Compound  Symmetry  Case  Method  Remark  a_iso(¹⁴N) [MHz]  ¹⁴N anisotropic hyperfine constant b (A∥ = a + 2b) [MHz]
cubic BN  F-43m, #216  S_N-C_B pair, charge +1, spin 1/2, about C3v symmetry, nucleus: N with 1 C at 1.46 Å and 3 B at 1.56 to 1.61 Å, 1.46 Å from the atom with the most spin, mean of 3 alike  r2SCAN on HSE06 geometries  in a test radical the isotropic part was over 25% off the all-electron value  6.95  0.67